Formula  Symmetry  System  Method  Remark  Result
Tm2Sn2O7  Fd-3m  -  r2SCAN meta-GGA  -  modulus of elasticity in shear 107 GPa; elastic modulus (E) 271 GPa
AlCl3  C2/m  -  HSE06 hybrid DFT  -  calculated minimum direct energy gap 6.65 eV
CsCu4Se3  P4/mmm, No. 123  -  r2SCAN meta-GGA  -  magnetic moment per atom 0.00 μ_B/atom
Li2MgTiO4  C2  -  r2SCAN meta-GGA  -  r2SCAN high-frequency relative permittivity 4.32
AgCuHgSnTe4  I-4, No. 82  (110) surface plane  r2SCAN meta-GGA  -  specific surface energy 0.33 J/m²
ordered Zr0.5Ti0.5Si  Pmn2_1, No. 31  -  r2SCAN meta-GGA  -  formation enthalpy -0.87 eV atom⁻¹
Zn4TeSe3  I-42m  -  r2SCAN+rVV10  -  volumetric mass density 5.47 g cm⁻³; crystal binding energy relative to isolated atoms 2.91 eV atom⁻¹
Co2Tb3Zn3  Cmcm, No. 63  -  r2SCAN meta-GGA  -  formation enthalpy -0.24 eV atom⁻¹
Na3OI  Pm-3m  -  r2SCAN meta-GGA  -  magnetic moment per atom 0.00 μ_B/atom
FePO4·H2O  C2/c, No. 15  -  r2SCAN+U  -  thermal-conductivity-weighted median phonon mean free path Λ_50 at room temperature (Boltzmann transport, r2SCAN with Hubbard U) 22.4 nm; four-phonon scattering fraction for heat-carrying modes at room temperature from the Boltzmann transport equation with r2SCAN+U 13.9 %
MgZnTeS  R3m  -  Boltzmann equation in r2SCAN+rVV10  -  wave-like tunneling fraction of the lattice thermal conductivity at room temperature from the Boltzmann transport equation with r2SCAN 0.59 %; κ_L anisotropy (max/min) at room temperature from the r²SCAN phonon BTE 1.52; κ_lat along the lowest-conductivity axis (T = 300 K, BTE, r²SCAN) 11.50 W/mK; mean relative phonon linewidth at room temperature (BTE, r2SCAN) 0.85 %; orientation-averaged phonon thermal conductivity at room temperature from r²SCAN Boltzmann transport calculations 15.50 W/mK
GeO6Ti2  P4_2/mnm, No. 136  -  r2SCAN meta-GGA  without LO-TO splitting  highest phonon wavenumber at q = 0 (without LO–TO splitting) 815 cm⁻¹